Simulation summary

Compound  Symmetry  Case  Theory  Remark  Result
SrNiO3  Pnma  (001) surface, 8.0 Å film  r2SCAN  -  density of states within about 0.2 eV of the Fermi energy 0.447 states/eV per atom; spin polarization P close to the Fermi level -51.73 %; highest spin moment of any atom 0.631 μB
Pt4GaSn  P4/mmm, tetragonal  -  PBEsol  -  density of states within about 0.4 eV of the Fermi energy 0.343 states/eV per atom
ScPd4Au3  I4/mmm, tetragonal  (100) facet, d_slab = 8.2 Å  HSE06  doubtful: it includes the strain energy of another functional's geometry  E_surf 1.3 J m-2
CoCu2  P2/m, monoclinic  (110) facet, d_slab = 8.5 Å  r2SCAN  -  net spin moment 0.6 μ_B/atom
La6NSe3S2  C2/m, monoclinic  (010) facet, d_slab = 12.3 Å  HSE06  -  density of states within about 0.2 eV of the Fermi energy 0.356 states/eV per atom
Ba3Sc4O9  R-3m, rhombohedral  point defect Rb(Ba) (9-fold site), dopant: Rb, 8.33%  PBEsol  doubtful: the moment doesn't fit the electron count, so bands are partly filled on this k-mesh  total spin magnetic moment of the cell 0.654 μB; highest spin moment of any atom 0.032 μB
FeCoSi  P-62m, hexagonal  -  r2SCAN  -  atomic volume 11 Å3/atom
Sc2C  P-3m1, trigonal  point defect Pt(Sc), 1-in-18 replacement  PBEsol  -  substitution energy E_sub 0.3 eV